Simulation summary

[r²SCAN] tetragonal Hf2Pt9Ge (space group P4/mmm): maximum ρλ over the transport axes = 63.0 ×10⁻¹⁶ Ω m²
[r²SCAN+U] Li2NiSiO4 (space group Pc): n(Ni 3d) per atom summed over filled states = 8.2, centre of gravity of the occupied Ni 3d states with respect to the top of the valence band = -2.83 eV, n(Si 3p) per atom summed over filled states = 0.9, centre of gravity of the occupied Si 3p states with respect to the top of the valence band = -4.44 eV, n(O 2p) per atom summed over filled states = 5.3, centre of gravity of the occupied O 2p states with respect to the top of the valence band = -2.87 eV